Relaxed structures from a DFT study of interstitial O near the interface of SiO2 on the polar faces of 4H-SiC (model 3)

They can include metastable forms and reference structures, such as a clean host or a free molecule. Learned potentials proposed many of the starting structures, and made any amorphous part.

A periodic cell (C182H16O125Si238, charge +2), relaxed in HSE06:
561
Lattice="10.6704 11.089 0 -11.524 11.089 0 -0.2774 0.1456 26.3739" pbc="T T T"
C 4.12 4.487 0.613
C 3.281 7.474 0.598
C 3.699 15.581 0.604
C 2.85 18.574 0.59
C 1.954 2.177 0.747
C -0.965 3.008 0.741
C -5.587 9.645 0.679
C 5.512 9.635 0.693
C -0.38 11.133 0.745
C -3.481 11.869 0.658
C 7.609 11.872 0.683
C -6.494 12.608 0.696
C 4.608 12.607 0.706
C 1.539 13.263 0.744
C -1.382 14.092 0.713
C -4.389 14.846 0.676
C 6.713 14.85 0.681
C 0.733 16.306 0.744
C 1.159 5.215 0.761
C -1.795 5.961 0.801
C -4.781 6.707 0.763
C 6.313 6.702 0.771
C 0.34 8.164 0.799
C -2.579 8.971 0.814
C 8.517 8.979 0.808
C -8.685 10.41 0.835
C 2.418 10.403 0.835
C -11.485 11.14 0.757
C -2.221 17.055 0.781
C -0.089 19.26 0.793
Si -7.816 13.829 1.223
Si 3.294 13.836 1.232
Si 0.727 3.492 1.345
Si -2.247 4.238 1.325
Si 2.87 5.734 1.27
Si -3.064 7.198 1.348
Si -6.083 7.939 1.296
Si 5.012 7.933 1.306
Si -6.91 10.878 1.278
Si 4.191 10.878 1.284
Si -1.743 12.343 1.26
Si 9.346 12.348 1.281
Si -4.779 13.101 1.285
Si 6.315 13.113 1.311
Si 0.31 14.58 1.326
Si -2.663 15.322 1.29
Si -5.676 16.061 1.294
Si 5.424 16.067 1.3
Si 2.445 16.828 1.261
Si -3.488 18.296 1.327
Si -0.102 6.45 1.375
Si 2.034 8.652 1.375
Si -0.863 9.439 1.404
Si -3.915 10.175 1.355
Si 7.179 10.178 1.37
Si -0.525 17.543 1.36
Si 1.606 19.745 1.372
Si -1.291 20.532 1.406
Si -9.898 11.629 1.624
Si 1.204 11.627 1.618
C 0.749 3.494 3.239
C -2.24 4.232 3.222
C 2.891 5.724 3.194
C -3.076 7.209 3.233
C -6.085 7.938 3.196
C 5.013 7.933 3.214
C -3.923 10.151 3.231
C 7.17 10.158 3.246
C -6.929 10.882 3.196
C 4.173 10.881 3.203
C -1.785 12.355 3.189
C 9.305 12.361 3.207
C -4.784 13.088 3.175
C 6.304 13.106 3.203
C -7.81 13.838 3.151
C 3.302 13.845 3.163
C 0.332 14.579 3.221
C -2.648 15.312 3.187
C -5.654 16.055 3.206
C 5.435 16.065 3.194
C 2.462 16.817 3.175
C -0.519 17.546 3.247
C -3.498 18.312 3.213
C -0.092 6.454 3.261
C 2.045 8.659 3.267
C -0.914 9.419 3.284
C 1.615 19.752 3.261
C -1.344 20.513 3.287
C -9.908 11.629 3.417
C 1.194 11.625 3.41
Si 2.458 3.993 3.825
Si -3.52 5.469 3.835
Si 4.584 6.213 3.818
Si -4.371 8.422 3.84
Si 6.729 8.431 3.843
Si -5.218 11.365 3.826
Si 5.877 11.385 3.846
Si -3.073 13.585 3.805
Si 8.014 13.595 3.838
Si -6.09 14.296 3.752
Si 5.014 14.342 3.815
Si 2.042 15.087 3.818
Si -0.939 15.819 3.837
Si -3.9 16.567 3.767
Si 4.16 17.301 3.825
Si 0.311 1.789 3.909
Si -0.532 4.732 3.863
Si 1.611 6.942 3.875
Si -1.369 7.692 3.877
Si -7.352 9.162 3.855
Si 3.743 9.168 3.864
Si 0.771 9.882 3.943
Si -2.212 10.643 3.861
Si 8.883 10.65 3.873
Si -8.18 12.128 3.881
Si 2.922 12.135 3.881
Si -0.108 12.876 3.894
Si 1.19 18.03 3.864
Si -1.789 18.785 3.87
Si 0.344 20.971 3.943
C 2.465 3.998 5.737
C -3.518 5.47 5.732
C -4.374 8.417 5.734
C 6.723 8.425 5.744
C -5.219 11.358 5.723
C 5.875 11.381 5.743
C -3.077 13.59 5.714
C 8.012 13.598 5.738
C -6.078 14.283 5.651
C 5.019 14.343 5.717
C 2.045 15.088 5.723
C -0.928 15.824 5.735
C -3.885 16.564 5.663
C 4.161 17.304 5.724
C 0.322 1.787 5.79
C -0.523 4.738 5.759
C 4.617 6.187 5.78
C 1.622 6.947 5.773
C -1.375 7.692 5.769
C -7.358 9.171 5.753
C 3.743 9.165 5.763
C 0.764 9.898 5.819
C -2.225 10.64 5.757
C 8.87 10.645 5.768
C -8.191 12.137 5.776
C 2.905 12.132 5.769
C -0.1 12.873 5.778
C 1.186 18.039 5.759
C -1.806 18.781 5.769
C 0.335 20.989 5.818
Si -5.583 16.003 5.996
Si -4.779 13.064 6.306
Si 6.298 13.112 6.348
Si -2.615 15.312 6.311
Si 5.439 16.071 6.345
Si 0.752 3.511 6.388
Si -2.235 4.24 6.357
Si 2.877 5.708 6.385
Si -0.099 6.463 6.389
Si -3.089 7.192 6.362
Si -6.083 7.932 6.364
Si 5.025 7.949 6.379
Si 2.04 8.67 6.415
Si -0.951 9.409 6.409
Si -3.934 10.127 6.357
Si 7.158 10.155 6.37
Si -6.925 10.886 6.375
Si 4.173 10.898 6.382
Si -9.914 11.641 6.401
Si 1.19 11.64 6.4
Si -1.797 12.359 6.369
Si 9.286 12.373 6.384
Si -7.786 13.865 6.359
Si 3.322 13.863 6.363
Si 0.351 14.597 6.37
Si 2.464 16.809 6.368
Si -0.516 17.553 6.379
Si -3.516 18.294 6.352
Si 1.616 19.756 6.405
Si -1.379 20.505 6.408
O -5.255 15.65 7.784
C -2.229 4.248 8.239
C -3.091 7.198 8.246
C -3.939 10.111 8.246
C -1.798 12.359 8.248
C -4.781 13.033 8.202
C 6.293 13.111 8.232
C 3.31 13.87 8.245
C -2.585 15.319 8.206
C 5.432 16.077 8.231
C -3.531 18.281 8.249
C 0.758 3.518 8.281
C 2.816 5.765 8.281
C -0.114 6.487 8.28
C -6.093 7.935 8.253
C 4.963 8.007 8.272
C 2.018 8.691 8.307
C -0.958 9.419 8.3
C 7.152 10.145 8.262
C -6.936 10.898 8.258
C 4.149 10.919 8.264
C -9.919 11.645 8.296
C 1.178 11.649 8.295
C 9.289 12.37 8.259
C -7.776 13.889 8.255
C 0.36 14.603 8.261
C 2.453 16.819 8.259
C -0.524 17.565 8.271
C 1.605 19.766 8.294
C -1.379 20.51 8.299
C -5.993 16.4 8.584
Si -3.946 3.757 8.834
Si -4.148 14.624 8.816
Si 2.024 2.275 8.926
Si -0.961 3.003 8.879
Si 1.117 5.252 8.933
Si -1.817 5.979 8.883
Si -4.796 6.713 8.864
Si -2.655 8.899 8.919
Si 8.451 8.934 8.925
Si -5.656 9.652 8.88
Si 5.428 9.724 8.9
Si -8.642 10.401 8.915
Si 2.45 10.418 8.925
Si -0.528 11.14 8.929
Si 10.559 11.151 8.934
Si -3.489 11.809 8.852
Si 7.581 11.882 8.865
Si -6.523 12.62 8.877
Si 4.575 12.646 8.874
Si 1.628 13.374 8.918
Si -1.319 14.068 8.864
Si 3.723 15.585 8.885
Si 0.757 16.332 8.908
Si -2.221 17.071 8.884
Si 2.877 18.53 8.919
Si -0.097 19.287 8.944
Si 3.916 4.482 9.031
Si 6.306 6.954 8.986
Si 3.269 7.475 8.955
Si 0.314 8.204 8.955
C -4.397 14.871 10.618
C -3.943 3.761 10.695
C -4.789 6.722 10.738
C -3.529 11.863 10.718
C 7.569 11.866 10.734
C -1.385 14.089 10.737
C -0.122 0.072 10.84
C 2.033 2.294 10.832
C -0.958 2.998 10.755
C 1.152 5.255 10.827
C -1.792 5.991 10.765
C 6.304 6.767 10.818
C -2.65 8.909 10.829
C -5.663 9.656 10.761
C 5.429 9.671 10.78
C -8.651 10.413 10.806
C 2.446 10.418 10.817
C -0.549 11.162 10.836
C -6.549 12.634 10.751
C 4.557 12.637 10.755
C 1.611 13.387 10.823
C 3.709 15.586 10.775
C 0.741 16.339 10.805
C -2.217 17.088 10.76
C 2.863 18.529 10.825
C -3.075 20.003 10.835
C 4.084 4.498 10.869
C 3.281 7.445 10.858
C 0.324 8.22 10.872
C -0.098 19.306 10.861
Si -2.228 4.254 11.31
Si -5.232 4.993 11.3
Si -4.824 13.104 11.261
Si 6.286 13.121 11.282
Si -2.641 15.356 11.29
Si -5.683 16.1 11.307
Si 0.721 3.522 11.423
Si -3.088 7.164 11.437
Si -6.083 7.923 11.385
Si 4.988 7.963 11.437
Si -3.953 10.138 11.382
Si 7.147 10.154 11.395
Si -6.937 10.891 11.389
Si 4.157 10.915 11.405
Si -9.929 11.65 11.443
Si 1.169 11.662 11.442
Si -1.864 12.387 11.422
Si 9.23 12.389 11.432
Si 0.308 14.616 11.408
Si 2.821 5.732 11.536
Si -0.111 6.493 11.479
Si -9.053 8.703 11.49
Si 2.028 8.719 11.513
Si -0.962 9.448 11.52
Si -7.791 13.853 11.513
Si 3.326 13.882 11.472
Si 2.439 16.8 11.473
Si -0.512 17.578 11.464
Si -3.487 18.272 11.471
Si -1.377 20.537 11.52
C -2.198 4.268 13.129
C -5.251 5 13.111
C -4.817 13.107 13.06
C 6.279 13.098 13.088
C -2.635 15.356 13.102
C -5.677 16.089 13.109
C -3.967 10.123 13.25
C 0.699 3.532 13.297
C -6.079 7.892 13.254
C 5.011 7.902 13.291
C 7.132 10.121 13.262
C -6.915 10.898 13.266
C 4.18 10.901 13.284
C -9.926 11.691 13.32
C 1.167 11.697 13.319
C -1.926 12.406 13.34
C 0.268 14.625 13.281
C -0.076 6.506 13.392
C -3.082 7.119 13.357
C -9.023 8.738 13.418
C 2.067 8.744 13.442
C 9.173 12.403 13.351
C 3.358 13.887 13.447
C 2.428 16.779 13.427
C -0.497 17.591 13.378
C -3.501 18.209 13.378
C 2.844 5.697 13.471
C -0.956 9.478 13.474
C -7.739 13.878 13.468
C -1.376 20.563 13.473
Si 0.227 1.808 13.844
Si -4.369 8.363 13.835
Si -5.207 11.437 13.755
Si 5.891 11.439 13.778
Si -0.2 12.903 13.835
Si -3.251 13.756 13.835
Si -2.827 2.67 13.855
Si -0.598 4.776 13.896
Si -3.573 5.277 13.872
Si 4.622 6.153 13.877
Si 6.732 8.37 13.855
Si -8.175 12.116 13.929
Si 2.92 12.133 13.924
Si -5.882 14.401 13.879
Si 5.213 14.406 13.881
Si -1.025 15.865 13.878
Si -3.995 16.364 13.871
Si 4.198 17.239 13.858
Si -1.401 7.701 14.017
Si -7.248 9.172 13.955
Si 3.84 9.187 13.988
Si -2.333 10.677 13.991
Si 8.771 10.675 13.999
Si 1.95 15.02 14.035
Si 1.22 18.102 14.033
Si -1.808 18.789 14.022
Si 2.37 3.923 14.061
Si 1.627 7.024 14.065
Si -10.297 10.006 14.068
Si 0.789 10.018 14.074
C -3.946 3.745 15.092
C -4.366 14.826 15.079
O -5.072 11.686 15.361
O 6.029 11.658 15.388
O -0.357 12.98 15.442
O 0.075 1.875 15.451
O -0.901 4.846 15.521
O -6.248 5.947 15.464
O 4.876 5.93 15.473
H -1.424 7.677 15.497
O -4.399 8.265 15.456
O 6.701 8.265 15.473
O -8.113 11.931 15.544
O 2.976 11.945 15.542
O -1.36 15.933 15.499
H -1.819 18.761 15.502
O -6.873 9.157 15.578
O 4.226 9.162 15.609
O -2.655 10.697 15.618
O 8.454 10.681 15.628
O 2.031 3.636 15.68
O 1.745 7.235 15.693
O -10.095 10.255 15.707
O 0.989 10.274 15.712
O 1.601 14.741 15.658
O 1.346 18.317 15.661
H -3.945 3.741 16.177
H -4.36 14.815 16.163
Si -4.001 11.125 16.438
Si 0.99 2.651 16.526
Si -5.555 8.755 16.479
Si 5.549 8.755 16.501
Si 7.113 11.111 16.456
Si 0.565 13.76 16.51
Si -9.141 11.261 16.601
Si 1.947 11.28 16.6
Si -0.595 4.894 17.11
Si 4.714 6.048 17.073
Si -1.035 15.997 17.088
Si 4.273 17.144 17.063
Si 1.856 6.769 17.243
O -4.816 9.972 17.249
Si 1.427 17.866 17.218
O 6.301 9.96 17.277
O -9.839 12.54 17.333
O 1.254 12.564 17.327
O -3.631 12.308 17.448
O -0.022 3.433 17.508
O 0.594 5.865 17.499
O 3.175 5.887 17.463
O -5.895 7.543 17.487
O 5.214 7.534 17.499
O 7.497 12.291 17.464
O -0.446 14.546 17.492
O 0.144 16.987 17.451
O 2.736 16.977 17.466
O -8.39 10.538 17.815
O 2.687 10.549 17.817
O -6.018 15.949 17.799
O 5.067 15.958 17.788
O -1.777 5.515 18.026
O -2.208 16.604 18.025
O 1.825 7.846 18.442
O 1.392 18.944 18.417
Si -3.92 12.756 18.952
Si 7.181 12.763 18.956
O -4.478 14.269 19.008
O 6.602 14.268 18.977
Si -5.789 15.192 19.209
Si 5.294 15.191 19.191
O -0.589 7.653 19.437
Si -8.511 10.535 19.431
Si 2.567 10.543 19.433
Si -1.907 17.376 19.449
O -1.011 18.742 19.431
Si -1.477 6.281 19.453
O -7.046 14.266 19.634
O 4.038 14.263 19.616
Si 0.907 8.222 19.738
O -4.994 11.773 19.674
O 6.114 11.775 19.681
Si 0.486 19.312 19.724
O -9.932 9.832 19.844
O 1.152 9.832 19.849
O -2.52 12.665 19.758
O 8.571 12.713 19.782
O -7.257 9.619 19.912
O 3.824 9.633 19.915
O -2.924 6.692 20.014
O -3.356 17.804 19.993
O -8.448 12.031 20.063
O 2.626 12.039 20.063
O -5.107 5.212 20.328
O -5.525 16.314 20.335
O -0.689 5.178 20.355
O -1.136 16.278 20.371
O -5.225 7.858 20.525
O 5.859 7.876 20.5
Si -4.326 6.545 20.791
Si -7.666 13.271 20.763
Si 3.419 13.277 20.754
Si -4.754 17.662 20.776
Si -6.317 8.938 21.037
Si 4.769 8.947 21.033
O 1.355 7.628 21.187
O 0.937 18.714 21.171
Si -5.235 11.69 21.286
Si 5.855 11.696 21.289
Si -2.447 12.737 21.364
Si 8.625 12.788 21.389
O -5.504 10.162 21.737
O 5.582 10.167 21.74
O -6.483 12.634 21.668
O 4.6 12.636 21.657
O 2.504 14.154 21.748
O -1.679 3.193 21.832
Si -0.737 4.497 21.817
O -8.586 14.142 21.759
O -2.045 14.22 21.799
Si -1.165 15.562 21.817
O 3.808 8.145 22.046
O -1.397 11.686 21.984
O 9.695 11.759 22.012
O -3.904 12.317 21.961
O 7.176 12.331 21.977
O 2.801 5.703 22.099
O -7.288 8.155 22.052
O 2.385 16.804 22.099
Si 2.474 7.279 22.302
Si 2.048 18.377 22.299
O 0.703 4.142 22.425
O -3.985 6.353 22.367
O 0.283 15.259 22.434
O -4.409 17.503 22.352
Si 2.3 4.255 22.617
Si 1.882 15.358 22.618
O -1.439 5.566 22.783
O -1.917 16.568 22.809
O -2.303 9.582 23.272
O 8.744 9.654 23.271
Si -2.84 5.967 23.427
Si -1.578 11.021 23.435
Si -3.285 17.094 23.424
Si 9.5 11.075 23.451
O 2.038 7.583 23.872
O 1.599 18.693 23.864
O -11.226 11.037 24.124
O -0.112 11.03 24.114
O 2.694 4.191 24.207
O 2.292 15.284 24.202
O -2.47 7.237 24.335
O -2.819 18.374 24.276
Si -3.023 8.719 24.433
O -2.498 11.867 24.449
Si -3.44 19.828 24.426
O -3.299 4.857 24.481
O -4.63 8.656 24.529
O 8.604 11.932 24.48
O -3.842 16.072 24.518
O 6.482 8.596 24.561
O -6.274 15.144 24.632
O 4.864 15.24 24.616
O -7.13 9.117 24.698
O 3.987 9.084 24.704
O -5.161 11.136 24.682
O 5.977 11.074 24.687
O -4.306 13.543 24.663
O 6.67 13.49 24.686
O 4.096 6.38 24.777
O 3.656 17.5 24.771
Si -7.922 7.736 25.049
Si 3.908 4.798 25.108
Si 3.188 7.709 25.055
Si 3.495 15.917 25.105
Si 5.406 9.65 25.209
Si -5.71 9.692 25.193
Si -3.92 12.081 25.176
Si 7.166 12.069 25.202
Si -4.776 14.964 25.193
Si 6.336 14.955 25.197
Si -10.704 11.484 25.571
Si 0.408 11.474 25.563
O 1.356 1.966 25.727
O 0.952 13.043 25.721
O -2.526 9.395 25.808
O 8.567 9.422 25.804
O 1.753 10.54 25.803
O -9.355 10.557 25.805
H -1.207 3.177 26.017
H 0.832 5.354 26.037
H -5.039 6.856 26.042
H -6.772 12.73 25.972
H 4.342 12.733 25.982
H -1.615 14.252 25.99
H 0.403 16.447 26.02
H -2.04 6.125 26.086
H 6.044 6.847 26.05
H 0.064 8.317 26.076
H -2.463 17.229 26.066
H -0.368 19.421 26.071
